Computed values

- cubic Cu2ZnSi (Fm-3m): DFT (r2SCAN) formation energy 0.1 eV per atom